DFT results

Calculations on Ga substituting for Sn in chalcopyrite ZnSnAs2 [I-42d] (1 in 8) with r2SCAN yield a cell length a of 5.820 Å, a c lattice constant of 11.75 Å, an average bond length at the dopant site (4 nearest neighbors) of 2.474 Å and a change in cell volume per atom of -1.644 %.
Calculations on a Nb_Hf center in HfZr2Ru3 [P4/mmm] (1 in 4) with r2SCAN yield a cell length a of 3.239 Å, a c lattice constant of 9.742 Å, an average bond length at the dopant site (8 nearest neighbors) of 2.769 Å and a change in cell volume per atom of -0.602 %.
With r2SCAN, we obtain for ordered AlP0.25As0.5Sb0.25 [Amm2] a cell length a of 4.067 Å, a lattice constant b of 8.139 Å and a c lattice constant of 11.51 Å.
Calculations on SrAg3Ga2 [C2/m] with r2SCAN yield a cell length a of 16.55 Å, a lattice constant b of 4.348 Å, a c lattice constant of 7.906 Å, a ρ_calc of 7.123 g/cm^3, an avg. NN distance rNN of 2.719 Å and a lattice angle β of the conventional cell of 115.5 degrees.